{"formula": "spinel Co₃O₄(110)/tetragonal SnO₂(100) junction", "xc": "r2SCAN+rVV10", "work of separation [J m-2]": 1.46, "shortest nearest-neighbor distance across the interface [Å]": 1.79, "interfacial dipole shift [eV]": -1.06}